DFT (r2SCAN) run on Heusler Ni2CuSn finished: C_abs/V of a small sphere in water (400–700 nm) = 24 μm²/μm³, C_abs/V of a small sphere in water (700–1350 nm) = 7.9 μm²/μm³
DFT (r2SCAN) run on YPd5In2 (I4/mmm) finished: C_abs/V of a small sphere in water (400–700 nm) = 14 μm²/μm³, C_abs/V of a small sphere in water (700–1350 nm) = 6.1 μm²/μm³
DFT (r2SCAN) run on BaMgRhZn2 (P4/mmm) finished: C_abs/V of a small sphere in water (400–700 nm) = 17 μm²/μm³, C_abs/V of a small sphere in water (700–1350 nm) = 14 μm²/μm³
DFT (r2SCAN) run on TaNb2Ir (P42/mmc) finished: C_abs/V of a small sphere in water (400–700 nm) = 9.3 μm²/μm³, C_abs/V of a small sphere in water (700–1350 nm) = 3.0 μm²/μm³
DFT (r2SCAN) run on La2CuAg (Pmn2_1) finished: C_abs/V of a small sphere in water (400–700 nm) = 26 μm²/μm³, C_abs/V of a small sphere in water (700–1350 nm) = 4.5 μm²/μm³
DFT (r2SCAN) run on PdAu6Zn2 (C2/m) finished: C_abs/V of a small sphere in water (400–700 nm) = 23 μm²/μm³, C_abs/V of a small sphere in water (700–1350 nm) = 3.1 μm²/μm³
r2SCAN+rVV10 run on C20H20F6PS12 (P1) finished: C_abs/V of a small sphere in water (400–700 nm) = 3.5 μm²/μm³, C_abs/V of a small sphere in water (700–1350 nm) = 2.3 μm²/μm³
DFT (r2SCAN) run on Ba2MgPt4In3 (P-4m2) finished: C_abs/V of a small sphere in water (400–700 nm) = 27 μm²/μm³, C_abs/V of a small sphere in water (700–1350 nm) = 5.6 μm²/μm³
DFT (r2SCAN) run on Ti5C3As2 (R-3m) finished: C_abs/V of a small sphere in water (400–700 nm) = 14 μm²/μm³, C_abs/V of a small sphere in water (700–1350 nm) = 5.3 μm²/μm³
DFT (r2SCAN) run on La2Pt4Al5 (Fmmm) finished: C_abs/V of a small sphere in water (400–700 nm) = 19 μm²/μm³, C_abs/V of a small sphere in water (700–1350 nm) = 6.8 μm²/μm³
DFT (r2SCAN) run on Sc2CuAl (Fm-3m) finished: C_abs/V of a small sphere in water (400–700 nm) = 18 μm²/μm³, C_abs/V of a small sphere in water (700–1350 nm) = 7.3 μm²/μm³
DFT (r2SCAN) run on Ba2InGe2 (C2/m) finished: C_abs/V of a small sphere in water (400–700 nm) = 13 μm²/μm³, C_abs/V of a small sphere in water (700–1350 nm) = 5.9 μm²/μm³
DFT (r2SCAN) run on Ca2Zn2Ga (C2/c) finished: C_abs/V of a small sphere in water (400–700 nm) = 24 μm²/μm³, C_abs/V of a small sphere in water (700–1350 nm) = 4.2 μm²/μm³
DFT (r2SCAN) run on La2Mg16Al (R3m) finished: C_abs/V of a small sphere in water (400–700 nm) = 12 μm²/μm³, C_abs/V of a small sphere in water (700–1350 nm) = 2.6 μm²/μm³
DFT (r2SCAN) run on VCoB (Cmcm) finished: C_abs/V of a small sphere in water (400–700 nm) = 11 μm²/μm³, C_abs/V of a small sphere in water (700–1350 nm) = 5.1 μm²/μm³
DFT (r2SCAN) run on Y2CoSn6 (Cmmm) finished: C_abs/V of a small sphere in water (400–700 nm) = 13 μm²/μm³, C_abs/V of a small sphere in water (700–1350 nm) = 5.3 μm²/μm³
DFT (r2SCAN) run on Th2Zn2In (Cmmm) finished: C_abs/V of a small sphere in water (400–700 nm) = 13 μm²/μm³, C_abs/V of a small sphere in water (700–1350 nm) = 3.0 μm²/μm³
r2SCAN+rVV10 run on ordered SnTe0.2S0.8 (C2/m) finished: C_abs/V of a small sphere in water (400–700 nm) = 8.8 μm²/μm³, C_abs/V of a small sphere in water (700–1350 nm) = 2.1 μm²/μm³
DFT (r2SCAN) run on Mn3FeIr4 (Pmmm) finished: C_abs/V of a small sphere in water (400–700 nm) = 6.8 μm²/μm³, C_abs/V of a small sphere in water (700–1350 nm) = 2.9 μm²/μm³
DFT (r2SCAN) run on filled β-Mn-type Mo3Ni2N finished: C_abs/V of a small sphere in water (400–700 nm) = 9.2 μm²/μm³, C_abs/V of a small sphere in water (700–1350 nm) = 2.8 μm²/μm³
DFT (r2SCAN) run on ordered PtSn0.5Si0.5 (Pmmn) finished: C_abs/V of a small sphere in water (400–700 nm) = 16 μm²/μm³, C_abs/V of a small sphere in water (700–1350 nm) = 6.9 μm²/μm³
r2SCAN+rVV10 run on Sc4SnSbTe2 (P2/m) finished: C_abs/V of a small sphere in water (400–700 nm) = 15 μm²/μm³, C_abs/V of a small sphere in water (700–1350 nm) = 6.4 μm²/μm³
DFT (r2SCAN) run on YScHf2As4 (P2/m) finished: C_abs/V of a small sphere in water (400–700 nm) = 13 μm²/μm³, C_abs/V of a small sphere in water (700–1350 nm) = 13 μm²/μm³
DFT (r2SCAN) run on BaMgAu2Ga2 (P-3m1) finished: C_abs/V of a small sphere in water (400–700 nm) = 18 μm²/μm³, C_abs/V of a small sphere in water (700–1350 nm) = 4.6 μm²/μm³